[DFT (PBEsol)] rock-salt SrSe in Fm-3m, +2.25% shear strain between [001] and [110]: longitudinal acoustic velocity (polycrystalline average) = 4.260 km/s, shear sound speed (polycrystalline) = 2.506 km/s, Debye characteristic temperature from elastic data = 266.9 K